Computed values

crystal; system; theory; remark; result
unsupported (010) nanosheet comprising 2 cationic layers of orthorhombic Pca21-Hf₀.₅Zr₀.₅O₂; Ps along c, interleaved Hf and Zr atomic layers, double-sided H₂O adsorption, 2 per side per 27 Å² cell; LDA on r²SCAN+rVV10 geometries; the same calculation in r2SCAN+rVV10 missed its lab check; surface energy (mean of both faces, relative to the crystal and free H2O at 0 K) -0.43 J/m²
t-ZrO₂ (110) slab in vacuum (P42/nmc, 6 cation layers); indexing cell: 3.6 × 3.6 × 5.2 Å, in-plane lattice: relaxed, reference area: as cut, surfaces: bare; r²SCAN+rVV10; not checked against measurements; "surface energy (mean of both faces) 2.04 J/m²; energy relative to the bulk monoclinic (P21/c) phase 623.5 meV per cation; energy of the crystal that it was cut from relative to the bulk monoclinic (P21/c) phase 60.9 meV per cation; magnitude of the difference between its faces' vacuum levels 0.01 eV"